Calculated properties

[r2SCAN] KCaCoH₆ (F-43m, #216): magnetization M = 0.0 Bohr magnetons per atom
[r2SCAN+rVV10] LiSrN (R3m, #160): magnetization M = 0.0 Bohr magnetons per atom
[r2SCAN] CsRbCoH₅ (P2₁/m, #11): magnetization M = 0.0 Bohr magnetons per atom
[r2SCAN] CuW₂N₃ (P6₃/mmc, #194): magnetization M = 0.0 Bohr magnetons per atom
[r2SCAN] KZnAsO4 (Cc): magnetization M = 0.0 Bohr magnetons per atom
[r2SCAN+rVV10] SrI₂ (Pnma, #62): magnetization M = 0.0 Bohr magnetons per atom
[PBEsol] L12 Pt₃Ge (Pm-3m, #221): magnetization M = 0.0 Bohr magnetons per atom
[r2SCAN] RhCuH₂ (P4/mmm, #123): magnetization M = 0.0 Bohr magnetons per atom
[r2SCAN+rVV10] Rb₂TlInBr₆ (Fm-3m, #225): magnetization M = 0.0 Bohr magnetons per atom
[HSE06] LiLuO₂ (I4₁/amd, #141): magnetization M = 0.0 Bohr magnetons per atom
[r2SCAN+rVV10] LiTcSn₄ (I4/mcm, #140): magnetization M = 0.0 Bohr magnetons per atom
[r2SCAN] RuBe₂ (P-62m, #189): magnetization M = 0.0 Bohr magnetons per atom
[r2SCAN] V₂Ga₅ (P4/mbm, #127): magnetization M = 0.0 Bohr magnetons per atom
[r2SCAN+rVV10] AgSiP (R3m, #160): magnetization M = 0.0 Bohr magnetons per atom
[LDA] TiH3 (Pm-3n): magnetization M = 0.0 Bohr magnetons per atom
[r2SCAN+rVV10] LiCu₄As (Cmcm, #63): magnetization M = 0.0 Bohr magnetons per atom